Calculated properties

HSE06 on r2SCAN geometries gives an O atom (bonded to 1 In, 1 Ga and 2 Zn; 3.45 Å from the defect) at an O vacancy holding one H (charge -1; as H on metal; the missing O was bonded to 1 In, 1 Ga and 2 Zn; nearest metals Zn at 1.7 Å, Zn at 1.8 Å, Ga at 1.8 Å, In at 2.6 Å and Zn at 3.3 Å) in amorphous InGaZnO4 (cooled at 270 K/ps) (remark: such values missed their lab check; a learned potential made the glass; it may ionize in a larger cell; metals trap two of the electrons, and in HSE06 such forms are almost never as stable as charge +1; the sign means little, as η is near 1) a ¹⁷O C_Q of -3.07 MHz.
transition-state theory on ωB97M-V//PBE0-D3(BJ) gives the gas-phase reaction Si(nBu)Cl3 → SiHCl3 + C4H8 (C4H8: 1-butene) (remark: not checked against measurements) a log10 of the high-pressure-limit rate constant in s⁻¹ at 200 °C of -21.8, a log10 of the high-pressure-limit rate constant in s⁻¹ at 300 °C of -15.7 and a log10 of the high-pressure-limit rate constant in s⁻¹ at 400 °C of -11.4.
binary-encounter-Bethe (BEB) theory on Hartree-Fock orbitals with an ωB97M-V threshold predicts that gaseous BOCl2 (name: dichlorooxoboron) (remark: not checked against measurements; its ionization threshold is unsure) has a total electron-impact ionization cross section Q_ion(200 eV) of 6.59 Å², a total electron-impact ionization cross section Q_ion(500 eV) of 3.91 Å² and a total electron-impact ionization cross section Q_ion(1000 eV) of 2.38 Å².
LAK predicts that tetragonal HfNi2Si2 (space group I4/mmm) (r2SCAN structure) has an a-axis ρ₀λ figure of merit in the constant-mean-free-path approximation of 12.1 ×10⁻¹⁶ Ω m², a ρλ along the c axis at constant λ of 7.21 ×10⁻¹⁶ Ω m² and a resistivity-mean free path product ρλ in the constant-λ approximation (from the orientationally averaged conductivity) of 9.86 ×10⁻¹⁶ Ω m².
ωB97M-V without VV10//ωB97X-D3(BJ) predicts that gaseous Ta(NtBu)(NEt2)3 (name: (tert-butylimido)tris(diethylamido)tantalum (TBTDET)) (remark: not checked against measurements) has an average static electronic dipole polarizability of 41.4 Å³.
rev-vdW-DF2 gives atomic S on the Al/Ir-terminated IrAl(110) surface (2.0 S atoms/nm², most stable site) a S local vibrational mode (LVM) frequency, lowest of three, host frozen of 201 cm⁻¹, a vibrational wavenumber of S in the frozen host (intermediate mode of three) of 229 cm⁻¹ and a S vib. freq. (fixed host, max. of 3 modes) of 326 cm⁻¹.
PBE0-D3(BJ) gives gaseous Co(CO)3 a Co-C bond length (central atom to ligand) of 1.806 Å, an intrinsic atomic orbital partial charge on the central cobalt of 0.63 e and a QTAIM charge on the central Co of 0.65 e.
PBEsol on HSE06 geometries predicts that the model's 3 O atoms bonded to two Ga, one In and one Zn in the amorphous InGaZnO4 in a stack of amorphous SiO2 on amorphous InGaZnO4 (remark: atoms' shifts narrowly missed their lab check; one small model of the interface) has an average initial-state O 1s core-level shift relative to the mean binding energy inside the amorphous InGaZnO4 of -0.01 eV, a minimum O 1s binding-energy shift in the initial-state approximation, referenced to the mean line inside the amorphous InGaZnO4 layer of -0.19 eV and an upper end of the range of initial-state O 1s binding-energy shifts from the average line inside the a-InGaZnO4 of 0.32 eV.
r2SCAN+rVV10 gives a gain peak (mostly the N-H stretch of hydrogen-bonded NH bonded to two Si) in the infrared difference spectrum (after less before, reacting groups only, field normal to the surface, 20 cm-1 line width) of the step N-H* + SiMe3Cl → N-SiMe3* + HCl on β-Si3N4(0001) surface terminated with 6.0 NH2 and 6.0 NH per nm² (1.5 nm² cell) (remark: such values missed their lab check in r2SCAN+rVV10; the product may have lower forms) a harmonic vibrational frequency of 3272 cm⁻¹.
r2SCAN with HSE06 band edges gives a Co dopant on an Al site in CuAu-ordered GaAlAs2 (an ordered alloy) (remark: less sure for a partly filled d or f shell; this method missed its lab check) a (0/-) defect level above the top of the valence band of 0.26 eV and a (0/-) defect level below the bottom of the conduction band of 1.58 eV.
r2SCAN+rVV10 predicts that HBr adsorbed on bare InP(110) (coverage 0.68 per nm², reacted: split into Br (on In) and H (on P), 1 Br-H bond opened) (remark: this method missed its lab check; other products may be lower) has an adsorption energy with surface reaction, referenced to the gas-phase molecule (exothermic negative) of -1.60 eV.
DFT-HSE06 predicts that a Mn dopant on a Hf site in m-hafnium(IV) oxide (charge -1, spin 2, about C1 symmetry, nucleus: O with 3 Hf at 2.06 to 2.11 Å, 2.72 Å from the atom with the most spin) has a p-projected spin magnetization within the atom's PAW sphere of 0.011 electrons.
ωB97M-V//ωB97X-D3(BJ) predicts that the gas-phase protolysis MoCp(CO)2(NO) + HCl → MoCl(CO)2(NO) + CpH (remark: this method missed its lab check on transition metals' reaction enthalpies) has a Δ_rH(298 K) of 104.3 kJ mol⁻¹, a ΔG_rxn (100 °C, 1 bar) of 90.0 kJ mol⁻¹, a ΔG_rxn (200 °C, 1 bar) of 86.2 kJ mol⁻¹, a ΔG_rxn (300 °C, 1 bar) of 82.6 kJ mol⁻¹ and a ΔG_rxn (400 °C, 1 bar) of 79.1 kJ mol⁻¹.
DFT-HSE06 gives a substitutional Sn atom complexed with an interstitial H atom in germanium-I (net spin 1 μB at charge 0 and 0 μB at charge -1) (remark: one charge is never the lowest (negative U)) a mass-weighted atomic displacement between the relaxed 0 and -1 charge states of 2.42 amu^½ Å and a largest shift in atomic position between the relaxed 0 and -1 charge states of 0.14 Å.
ωB97M-V/SMD//B3LYP-D4 predicts that Sn–O bond cleavage in Sn(OH)3-OSn(OH)3 (a cluster model of SnO2) by H3PO4 in aqueous solution (3 further explicit waters, etchant at 1 mol/L, a path on which the metal first binds the new group) (remark: this method missed its lab check; rough, as its top isn't a saddle; the metal has fewer neighbors than in many solids, so may react far more easily than its film; the metal may hold too few waters; ωB97M-V's barriers on metals are below measured ones; forms with a further bridge, which can be much lower, were left out) has a free energy of activation ΔG_act (25 °C, max. rise from reactants or any prior minimum) of 49.1 kJ mol⁻¹ and a log10 of the Eyring rate constant per bond (s⁻¹) at 25 °C and 1 M etchant of 4.2.
DD-r2SCAN predicts that a missing Al atom in theta-aluminum(III) oxide (in its lowest form at each charge) (remark: not checked against measurements) has a ΔV_rel (q = -1, E_F = E_V) of -2.7 Å³ and a ΔV_rel (q = -1, E_F = E_C) of -9.9 Å³.
CCSD(T)//ωB97X-D3(BJ) gives electron ionization of gaseous SnH2(CO) with neutral loss of SnH2 to leave CO⁺ and 2 free electrons (remark: not checked against measurements) a thermochemical threshold E_th(0 K) of 14.38 eV.
rev-vdW-DF2 predicts that an adlayer of NH2 on Si-terminated tetragonal WSi2(112) (1.24 nm² cell) (remark: the surface itself rearranges; may be far too high, as forms that rebuild the surface were set aside) has a WF at 16.9 per nm² of 2.26 eV and a mean Bader charge per adsorbate at 16.9 per nm² of -0.76 e.
DFT (LDA) gives Sr-doped wurtzite ZnO with Sr on 4.17% of cation sites (stress-free, one quasi-random Zn46Sr2O48 cell) (remark: not checked against measurements) a static k value perpendicular to the c-axis at fixed strain of 9.32 and an ε_∥(0) for E ∥ c at fixed strain of 10.15.
CCSD(T)//ωB97X-D3(BJ) predicts that the gas-phase dissociative ionization e⁻ + CH2Ph → C7H6⁺ (SMILES [CH]c1ccccc1) + H + 2 e⁻ (parent molecule: benzyl radical) (remark: not checked against measurements) has a thermochemical threshold E_th(0 K) of 12.13 eV.
transition-state theory on r2SCAN+rVV10 gives TaCl5 adsorbed on a full inhibitor layer of aniline (bound by aniline → C6H6N* + ½ H2; 2.6 per nm²) on bare Mo(110) (1.54 nm² cell, gas at 10 Pa) (remark: not checked against measurements; with estimated vibrations) a common logarithm of the fraction of sites occupied by the intact molecule at equilibrium at 400 °C, disregarding reactions of -6.4.
r2SCAN+rVV10 predicts that the etch step (*O)3Si(OH) + HF(g) + H2O(g) → (*O)2SiF(OH) + *OH + H2O(g) (HF breaking the Si-O back bond, with H2O as the proton's relay) on hydroxylated low-cristobalite SiO2(101) with 4.9 non-geminal silanols per nm² (1.63 nm² cell) has a lower bound on the imaginary frequency of the first-order saddle point of 65 cm⁻¹.
ωB97M-V//r2SCAN+rVV10 predicts that the reaction SiH4(g) + H* → SiH3* + H2(g) (exchange with a surface group; the molecule's Si atom gives one of its own H atoms to the leaving group, and takes the surface's) at a surface Si atom on H/Si(001)-(2×1) with ε∥ = −1.5% (2.29 nm² cell) (remark: not checked against measurements) has a pre-reaction adsorption energy, negative when bound of -0.25 eV, an E(separated products) − E(separated reactants) of -0.09 eV, a reaction energy to the adsorbed product state, referenced to the separated reactants, before desorption of -0.14 eV and an energy needed to release the adsorbed product into the gas phase of 0.05 eV.
scalar-relativistic ωB97M-V predicts that the Al–Pb pair (neutral atoms, isolated) (lowest electronic state found, head-on collision, by centre-of-mass energy) (remark: not checked against measurements; lacks spin-orbit coupling, which matters here) has a minimum approach distance at an energy of 1 eV of 2.007 Å, a minimum approach distance at an energy of 3 eV of 1.869 Å, a minimum approach distance at an energy of 10 eV of 1.628 Å, a minimum approach distance at an energy of 30 eV of 1.360 Å and a minimum approach distance at an energy of 100 eV of 1.068 Å.